DFT results

PBE0-1/3 run on trigonal Al₄As₆BIn [P3m1], Ti_{In}, 1 out of 4 finished: calculated HOMO-LUMO energy gap ΔE_HL = 0.000 eV
HSE06 run on B20 ruthenium monosilicide, Ir_{Ru}, 1 out of 16 finished: calculated HOMO-LUMO energy gap ΔE_HL = 0.000 eV, total spin magnetic moment of the cell = 1 μB, maximum local spin moment = 0.215 μB
PBEsol run on GeSi3C3Sn [C2], B substituting for C (site 4 of 4), 1 in 12 finished: calculated HOMO-LUMO energy gap ΔE_HL = 0.000 eV
LDA run on trigonal selenium [P3₁21], Sb_{Se}, 1 out of 27 finished: calculated HOMO-LUMO energy gap ΔE_HL = 0.000 eV
GAM run on trigonal Mn₃Si₂Te₆ (manganese silicon telluride) [P3̄1c] (remark: not the ground state) finished: calculated HOMO-LUMO energy gap ΔE_HL = 0.024 eV
HSE06 run on cubic Ba₃GeO₅ [P4̄3m], Ga_{Ge}, 1 out of 4 finished: calculated HOMO-LUMO energy gap ΔE_HL = 0.000 eV, total spin magnetic moment of the cell = 1 μB, maximum local spin moment = 0.212 μB
LDA run on orthorhombic Cd₃S₂Se [Immm], Vac_{S} (q = 0), 30-atom supercell finished: calculated HOMO-LUMO energy gap ΔE_HL = 0.000 eV
HSE06 run on rhombohedral C₇Si₅Ti₂ [R3m], P_{Si} (site 2 of 5), P doping level: 5% finished: calculated HOMO-LUMO energy gap ΔE_HL = 0.000 eV
PBEsol run on monoclinic Al₃AsGa₃Sb₅ [Pm], Sb_{Al} (q = 0) (next to 1 As and 3 Sb), 24-atom supercell finished: calculated HOMO-LUMO energy gap ΔE_HL = 0.000 eV
r²SCAN run on In5GaAs6 [P3m1], P substituting for As (site 6 of 6), 1 in 18 finished: calculated HOMO-LUMO energy gap ΔE_HL = 0.047 eV
optB88-vdW run on monoclinic As₃Sr₂Zn₂ [C2/m] finished: calculated HOMO-LUMO energy gap ΔE_HL = 0.087 eV
rSCAN run on orthorhombic magnesium germanium nitride, Pt_{Mg}, 1 out of 8 finished: calculated HOMO-LUMO energy gap ΔE_HL = 0.781 eV
LDA run on hexagonal-diamond germanium, Li_{Ge}, Li doping level: 2.08% finished: calculated HOMO-LUMO energy gap ΔE_HL = 0.000 eV
GW (G0W0 from r²SCAN) run on eulytite (bismuth orthosilicate), Co_{Si}, 1 out of 6 finished: calculated HOMO-LUMO energy gap ΔE_HL = 2.849 eV
rMS-RPBEl run on triclinic Ge₆SSe₄Te [P1], Cuᵢ (q = 0), 24-atom supercell finished: calculated HOMO-LUMO energy gap ΔE_HL = 0.000 eV
rVV10 run on hexagonal Bi₂Ge₃O₉ [P6₃/m], Si_{Bi}, 1 out of 4 finished: calculated HOMO-LUMO energy gap ΔE_HL = 1.124 eV
r²SCAN+rVV10 run on rhombohedral BaCo₂O₈P₂ [R3̄], Vac_{Co} (q = 0), 52-atom supercell finished: calculated HOMO-LUMO energy gap ΔE_HL = 0.000 eV
r²SCAN run on rhombohedral AgF₆NaTl₂ [R3], Si_{Tl} (6-fold site), 1 out of 6 finished: calculated HOMO-LUMO energy gap ΔE_HL = 0.455 eV
r²SCAN run on RuFeTe4 [P2/m], I substituting for Te (3-fold site), 1 in 16 finished: calculated HOMO-LUMO energy gap ΔE_HL = 0.110 eV
optB88-vdW run on NaCl-type tin selenide (remark: doubtful: the k-points may have missed a band edge, or a crossing of bands) finished: calculated HOMO-LUMO energy gap ΔE_HL = 0.015 eV
PBEsol run on monoclinic Mo₃S₆Se₄W₂ [Cm], Vac_{W} (q = 0) (next to 3 S and 3 Se), 30-atom supercell finished: calculated HOMO-LUMO energy gap ΔE_HL = 0.000 eV
r²SCAN run on kesterite Cu2ZnSnSe4 [I-4], I substituting for Se, 1 in 20 finished: calculated HOMO-LUMO energy gap ΔE_HL = 0.000 eV
HSE06 run on B20 cobalt monosilicide [P2₁3], Be_{Si}, Be doping level: 12.5% (remark: doubtful) finished: calculated HOMO-LUMO energy gap ΔE_HL = 0.000 eV, total spin magnetic moment of the cell = 2 μB, maximum local spin moment = 1.219 μB
DSH run on OII-hafnium oxide, Ni_{Hf}, 1 out of 8 finished: calculated HOMO-LUMO energy gap ΔE_HL = 3.278 eV